{"formula": "monoclinic Ga₂CuAgTe₃Se", "sg": "Cm", "xc": "PET-MAD-S 1.6+D3(BJ) (machine-learned potential)", "energy measured from that of the P1 ordering with an unlike-pair fraction of 67% [meV/atom]": 11.37}
{"formula": "triclinic In₂MgSeSTe₂", "sg": "P1", "case": "ordered P1 structure with 50% unlike-atom pairs", "xc": "PBE0+SOC", "remark": "doubtful: it includes the strain energy of another functional's geometry", "energy measured from that of the P1 ordering with an unlike-pair fraction of 67% [meV/atom]": 16.80}